Formula	System	Method	Remark	s-projected atomic spin population (PAW sphere) [electrons]	α minus β p-electron population in the atom's PAW sphere [electrons]	nd↑ − nd↓ in the atom's PAW sphere [electrons]
amorphous In-Ga-Zn oxide (In:Ga:Zn = 2:1:3)	In atom (neighbours O at 2.07, 2.08, 2.15, 2.18 and 2.25 Å; nearest metal Zn at 2.97 Å; 4.83 Å from the defect) at an O vacancy (charge +1; the missing O was bonded to 1 In and 2 Zn; nearest metals Zn at 1.6 Å, In at 2.0 Å, Zn at 2.5 Å, Zn at 3.3 Å and Zn at 3.4 Å)	HSE06 on r2SCAN geometries	a learned potential made the glass; the structure isn't a minimum in HSE06; it may ionize in a larger cell; this form is never the stable one in HSE06	0.003	0.001	0.000